DFT results

## stibnite (Sb2S3), substitutional bromine on the sulfur site (Br_S) (3-fold site), 1/24 substitution
HSE06+D3(BJ) results
computed largest energy gap near the Fermi level: 1.422 eV
computed energy gap between occupied and unoccupied states: 0.000 eV
expt.: undoped Sb2S3 (orthorhombic, Pnma): band gap = 1.7 eV (300 K)

## Ba5Bi2O2 (space group P4/mmm), neutral O vacancy, 36-atom cell
DD-r2SCANH results
largest on-site spin moment: 0.024 Bohr magnetons

## (100) NbMo surface (space group P4/nmm, No. 129), 6.8 Å thick film
DFT (PBEsol) results
E_surf: 2.90 J m⁻²

## CrPd6In (space group P4/mmm), neutral Pd-on-In antisite, 32-atom cell
DFT (PBEsol) results
density of states N(E) averaged over approximately E_F ± 0.4 eV: 1.042 states/eV per atom
total spin magnetic moment of the cell: 0.000 Bohr magnetons
largest on-site spin moment: 2.848 Bohr magnetons

## (11-20) Nb2WTiC4 surface (space group R3m, No. 160), 7.7 Å thick film
DFT (PBEsol) results
density of states N(E) averaged over approximately E_F ± 0.2 eV: 0.511 states/eV per atom

## CdCl2 (space group R-3m, No. 166), nanosheet, 5 ML
r2SCAN+D3(BJ) results
electron affinity χ: 4.05 eV

## (100) Ni7In3 surface (space group C2/m, No. 12), 19.5 Å thick film
r2SCAN+rVV10 results
E_surf: 1.78 J m⁻²

## (10-10) Cd6SSe5 surface (space group P31m, No. 157), 6.4 Å thick film
DFT (PBEsol) results
E_surf: 0.34 J m⁻²

## Sn4GeSe5 (space group I4, No. 79)
DFT (PBEsol) results
ΔH_f: -0.40 eV atom⁻¹

## Ga4GeSb2Te (space group I-42m, No. 121)
r2SCAN meta-GGA results
mean atomic volume: 27.7 Å^3/atom

## (100) La4In2O surface (space group I4/mmm, No. 139), 9.8 Å thick film
r2SCAN meta-GGA results
average nearest-neighbor distance ⟨d_NN⟩: 2.843 Å
separation of the film's two opposite outermost atomic planes: 7.992 Å
closest atom–atom distance: 2.442 Å

## TiTaWRu (space group P4mm), (110) surface, 13.3 Å film
r2SCAN meta-GGA results
density of states N(E) averaged over approximately E_F ± 0.2 eV: 0.813 states/eV per atom

## Nb2VSi2 (space group P4/mbm, No. 127)
rev-vdW-DF2 results
density of states N(E) averaged over approximately E_F ± 0.2 eV: 0.752 states/eV per atom

## (110) MoCr surface (space group Pm-3m, No. 221), 6.3 Å thick film
DFT-LDA results
remark: doubtful: it includes the strain energy of another functional's geometry
E_surf: 3.51 J m⁻²

## Ti10AlGa (space group C2/m, No. 12)
PET-OMat-S (machine-learned potential) results
isotropic shear modulus μ (Hill approximation): 36.91 GPa
VRH Young's modulus: 99.09 GPa
maximum phonon frequency at Γ (simulation cell): 289.4 cm-1
Ti5Al–Ti5Ga mixing energy (Cmmm endmembers as reference): 0.562 meV/atom
Poisson's ratio (Voigt–Reuss–Hill average): 0.342
longitudinal sound velocity v_l (polycrystalline): 5.710 km/s

## In2Al2PSb3 (space group P-4m2, No. 115), neutral aluminum-on-phosphorus antisite defect (Al_P), 32 atoms/cell
HLE17 results
computed largest energy gap near the Fermi level: 0.555 eV
computed energy gap between occupied and unoccupied states: 0.000 eV